At the rev-vdW-DF2//r2SCAN+rVV10 level, the reaction SiMe2(C2H4CF3)(NMe2) → C7H15F3NSi* + H* (by C-H scission, on the surface's metal atoms; SiMe2(C2H4CF3)(NMe2) = (dimethylamino)dimethyl(3,3,3-trifluoropropyl)silane) on bare TiN(100) slab (1.16 nm² cell) (remark: r2SCAN+rVV10 missed its lab check on barriers) shows an activation energy from the adsorbed state of 1.53 eV and an energy of the transition state with respect to the separated reactants of 0.43 eV. According to HSE06-D3(BJ)//r2SCAN+rVV10, the reaction Ru(dmbd)(CO)3 → Ru(dmbd)(CO)2* + CO (Ru(dmbd)(CO)3 = tricarbonyl(2,3-dimethylbutadiene)ruthenium) on chlorinated monoclinic HfO2(-111), with 2.3 terminal Cl and 6.9 bridging Cl per nm² (1.31 nm² cell) (remark: r2SCAN+rVV10 missed its lab check on barriers; includes the strain of a crowded layer) has an activation energy from the adsorbed state of 1.73 eV and an energy of the transition state with respect to the separated reactants of 0.99 eV.